{"compound": "HfMoTe4", "system": "nanosheet, -0.8% biaxial strain in its plane", "method": "HSE", "remark": "doubtful: the k-mesh, or the interpolation on it, may be too coarse", "WF [eV]": 5.51}
{"compound": "GeSiO4", "space_group": "I-4", "method": "GGA-PBEsol", "remark": "doubtful", "nearest-neighbor distance averaged over all atoms [Å]": 1.661}